{"compound": "low-density amorphous structure of InGaZnO4 at 4.75 grams per cubic centimetre", "system": "O atom (bonded to 2 In and 1 Zn at 1.89 to 2.07 Å), defect-free, quenched sample 4", "method": "r2SCAN with semicore states", "remark": "such values missed their lab check; a learned potential made the glass", "C_Q(¹⁷O) [MHz]": 5.08}